{"formula": "CrOCl", "sg": "Pmmn", "case": "compare: mixture", "experimental value": "formation enthalpy = -139 kcal/mol", "xc": "DFT (PBE)", "volume per atom (PBE) [Å³ per atom]": 18.30, "formation energy (DFT-PBE) [eV/atom]": -1.600, "highest PBE-calculated magnetic moment on any atom [Bohr magnetons]": 2.42}
{"formula": "Hg3Ca", "sg": "Pm-3m", "case": "NSP calculation", "xc": "DFT (r2SCAN)", "average volume per atom [Å³ per atom]": 25.0}